DD-PBE0 on HSE06 geometries predicts that the S_O defect in InGaZnO4 (space group P2/m) (Ga and Zn ordered in rows, charge +3, spin 1/2, on the O site with 3 In and 1 Zn at a mean 2.12 Å, about C1 symmetry, nucleus: O with 2 Zn at 1.85 to 1.97 Å and 1 Ga at 1.86 Å, 3.37 Å from the atom with the most spin) (remark: this charge is never the stable one) has an isotropic part of the ¹⁷O hyperfine tensor of -10.9 MHz, an anisotropic ¹⁷O hyperfine coupling constant b (A∥ = a + 2b) of -6.11 MHz, a C_Q(¹⁷O) of 4.24 MHz and an atomic spin population (Voronoi partitioning) of 0.036 electrons.
r²SCAN on HSE06 geometries predicts that a vacancy of As in zinc-blende GaAs (space group F-43m) (charge +2, spin 1/2, about C3v symmetry, nucleus: Ga with 3 As at 2.41 to 2.42 Å, with the most spin, mean of 3 alike) (remark: this charge is never the stable one) has an atomic spin population (Voronoi partitioning) of 0.191 electrons.
LAK on r²SCAN geometries predicts that an O atom (bonded to 1 In, 1 Ga and 1 Zn at 1.83 to 2.13 Å) in amorphous 1:3:6 indium-gallium-zinc oxide (defect-free, melt-quenched sample 1) (remark: such values missed their lab check; a learned potential made the glass) has a ¹⁷O quadrupole coupling constant (C_Q) of 5.64 MHz.
rev-vdW-DF2 gives dissociation of adsorbed Si3H8 into SiH3SiH2SiH2* and H* on Si-terminated C54 TiSi2(111) (remark: this method missed its lab check; it probably has a faster way to split) an activation energy (E_a) relative to the adsorbed reactant state of 0.17 eV and an E_a,app (from the gas-phase reactant) of -0.63 eV.
PBEsol ΔSCF on HSE06 geometries predicts that a C atom (bonded to 1 H at 1.11 Å and 3 Si at 1.90 to 1.97 Å; bonded to the added H; 3.8 Å into the 4H-SiC from the interface at the Si face (0001) of 4H-SiC) at interstitial H (charge +1; 4.5 Å into the 4H-SiC from the interface at the Si face (0001) of 4H-SiC) in a stack of 4H-SiC substrate with its polar faces covered by nitrided SiO2 (remark: atoms' shifts narrowly missed their lab check; one small model of the interface) has a C 1s core-level shift (CLS) referenced to the average binding energy inside the 4H-SiC with the defect absent of 1.45 eV, a C 1s binding energy shift due to initial-state effects, relative to the line averaged over the 4H-SiC interior before the defect is introduced of 1.49 eV and a final-state contribution to the C 1s core-level shift relative to the mean line inside defect-free 4H-SiC of -0.04 eV.
LDA predicts that GaN in the wurtzite structure (film orientation (0001), biaxial strain +2%, domain state: single) (remark: not checked against measurements) has a piezoelectric constant e33 of 1.03 C m⁻², a piezoelectric constant e31 of -0.27 C m⁻², a piezoelectric constant e15 of -0.22 C m⁻² and a substrate-clamped piezoelectric coefficient (e31,f) of -0.53 C m⁻².
r²SCAN+rVV10 gives polar orthorhombic (Pca21) ZrO2 with Sn on 6.25% of the cation sites and uncompensated vacancies on 1.56% of the O sites (stress-free, one quasi-random Zr30Sn2O63 cell, uniform polarization reversal with the polar and spacer layers swapping roles) a V‡ per cation site of 34.14 Å^3 and a theoretical bandgap energy (at the transition state) of 2.89 eV.
HSE06 gives the Mn_In defect in bixbyite In2O3 (Wyckoff position 24d, coordinated by 6 O at an average distance of 2.19 Å) (remark: a lower state may be missing; a further charge may be stable; this method missed its lab check) a lower limit of the stable charge states of 0.00 e.
r²SCAN ΔSCF gives H_i–Al_Si in Si-I (charge 0, atom: Al with 1 H at 1.70 Å and 4 Si at 2.38 to 3.07 Å, part of the defect) (remark: such values missed their lab check, which had only other elements; one k-point can split like atoms by about 0.3 eV) an Al 2p core-level binding energy shift relative to substitutional Al on the Si site in charge state -1 of 1.13 eV, an initial-state component of the Al 2p XPS chemical shift, referenced to aluminum substituting for silicon in the -1 charge state of 1.02 eV and a final-state relaxation contribution to the Al 2p BE shift (reference: Al on the Si sublattice at charge -1) of 0.11 eV.
RPBE on rescaled r²SCAN geometries predicts that the V_Si–F complex in TiSi (space group Pnma) (remark: not checked against measurements) has a common logarithm of the vacancy content per matrix atom that puts half of the F in F–vacancy complexes at 100 °C of -45.8, a common logarithm of the vacancy content per matrix atom that puts half of the F in F–vacancy complexes at 400 °C of -25.7 and a common logarithm of the vacancy content per matrix atom that puts half of the F in F–vacancy complexes at 800 °C of -16.4.
one-shot HSE06 on r²SCAN+rVV10 orbitals and geometries predicts that a freestanding (011)-oriented monoclinic ZrO2 (P21/c) thin film with a thickness of 8 cation layers (H2O adsorbed on both faces, 2 per 38 Å² on each) (remark: not checked against measurements; sensitive to the arrangement of H; the k-mesh can miss a band edge) has a mean electron affinity χ of the two faces, referenced to the bulk conduction band minimum of 2.15 eV.
transition-state theory on optB88-vdW//r²SCAN+rVV10 predicts that butanethiol adsorbed on (110)-oriented W with a (2×1) superstructure of O in threefold hollows (one O per two surface W atoms) (1.13 nm² supercell, gas pressure 10 Pa) (remark: not checked against measurements) has a log10 θ_eq of the intact molecule at 250 °C, neglecting reactions of -1.5.
r²SCAN-D4//ωB97X-D3(BJ) predicts that the gas-phase ion-pair formation e⁻ + GaCl3(py) → GaCl2(py)⁺ + Cl⁻ + e⁻ (py: pyridine) (remark: not checked against measurements) has a thermochemical threshold at 0 K of 6.99 eV.
scalar-relativistic PBE0 gives a pair of neutral Pt and Bi atoms in vacuum (ΔE = E_pair − ΣE_atom, lowest electronic state identified) (remark: not checked against measurements) a pair interaction energy at an interatomic distance of 0.45 Å of 8353.5 eV, a pair interaction energy at an interatomic distance of 0.5 Å of 5824.4 eV, a pair interaction energy at an interatomic distance of 0.6 Å of 3079.2 eV, a pair interaction energy at an interatomic distance of 0.7 Å of 1749.0 eV, a pair interaction energy at an interatomic distance of 0.8 Å of 1033.8 eV and a pair interaction energy at an interatomic distance of 0.9 Å of 632.3 eV.
PBEsol ΔSCF on r²SCAN+rVV10 geometries predicts that a surface Al atom (bonded to 3 O, and to O of the adsorbate; 0.3 Å above the adsorbate-free surface's top heavy atom) beside intact adsorbed acetone on bare α-Al2O3 (0001) substrate (coverage 0.73 × 10¹⁴ cm⁻²) has an Al 2p3/2 chemical shift referenced to the substrate's own Al 2p3/2 line of -0.10 eV.
r2SCAN gives Ge (Fd-3m) with Tl on 3.12% of the Ge sites (1.4×10²¹ cm⁻³) (periodic array of neutral dopants, at the undoped r2SCAN lattice, no spin-orbit coupling, conduction band edge taken at L) (remark: not checked against measurements) an energy difference between the valence band edge and the Fermi level (E_v − E_F) of 0.463 eV and an E_CBM − E_F of 0.747 eV.
ωB97M-V/SMD//B3LYP-D4 with no outer waters gives the aqueous conversion of H3P2O7⁻ (singlet, protonated at phosphoryl O ×3) to H3P2O7⁻ (singlet, closed by a hydrogen bond from an acidic OH to another of its oxygens, protonated at phosphoryl O ×3) (ligand, in any protonation state: pyrophosphate) (remark: not checked against measurements) a standard-state Gibbs free energy change (25 °C) of -11.1 kJ mol⁻¹.
r2SCAN predicts that Si at the Σ3 (112)[1-10] symmetric tilt grain boundary in fcc Ir (one solute atom per 0.72 nm²) (remark: only its sign was checked against measurements) has a free-surface minus interface segregation energy per solute atom (Rice-Wang, negative = embrittling), with the solute at its as-cleaved surface site of -0.54 eV and a change in ideal work of separation per area, solute remaining where cleavage leaves it of -0.12 J/m².
LAK on r²SCAN geometries predicts that an O atom (bonded to 2 In and 1 Ga; 2.73 Å from the defect) at an O vacancy holding one H (charge +1; as H on metal; the missing O was bonded to 1 In and 2 Ga; nearest metals Ga at 2.1 Å, Ga at 2.5 Å, In at 3.1 Å, Ga at 3.2 Å and Ga at 3.6 Å) in a-In-Ga-O (cation ratio In:Ga = 2:1) (remark: such values missed their lab check; a learned potential made the glass) has a ¹⁷O quadrupole coupling constant (C_Q) of 4.69 MHz.
r²SCAN-D4//ωB97X-D3(BJ) predicts that the gas-phase dissociative ionization e⁻ + Pd(allyl)F → Pd(allyl) + F⁺ + 2 e⁻ (remark: not checked against measurements) has a thermochemical threshold at 0 K of 22.21 eV.
HSE06 on r²SCAN+rVV10 geometries predicts that a bilayer of WSSe (S-W-Se from the bottom) on MoSSe (Se-Mo-S from the bottom) in AbA BcB stacking (stacking listed bottom to top, anions in uppercase, layers strained to a common in-plane lattice constant) (remark: not checked against measurements) has a VBM at Γ relative to the vacuum level above of -5.033 eV, a share of the VBM partial charge density in layer 1 from the bottom of 40 %, a share of the VBM partial charge density in layer 2 from the bottom of 60 %, a CBM energy at the K point referenced to the top-surface vacuum level of -3.700 eV, a CBM weight on layer 1 from the bottom of 100 % and a CBM weight on layer 2 from the bottom of 0.00 %.
LDA predicts that perovskite-phase SrTiO3 with Ba occupying 4 of the Sr sites in 8 formula units (one quasi-random cell, (001) film clamped to the lattice of SrMoO3, space group Cc) (remark: not checked against measurements; for one orientation of the dopants) has a theoretical bandgap energy of 1.94 eV.
ωB97M-V//r²SCAN+rVV10 predicts that the reaction Ca* + F* + HBr(g) → CaBr* + HF(g) at a top Ca atom (originally bonded to 7 F) on CaF2(111) (1.52 nm² cell) (remark: not checked against measurements) has an energy of reaction for ligand uptake of -0.28 eV.
transition-state theory on r²SCAN+rVV10 predicts that RuO4 adsorbed on a full inhibitor layer of butanoic acid (bound by nPrCOOH → C4H7O2* + ½ H2; 6.1 per nm²) on clean Cu(111) (1.48 nm² supercell, gas pressure 10 Pa) (remark: not checked against measurements; it binds more strongly between the inhibitors; the adsorbed precursor is ionized, so this holds only at about one per cell; with estimated vibrations) has a log10 θ_eq of the intact molecule at 250 °C, neglecting reactions of -4.8.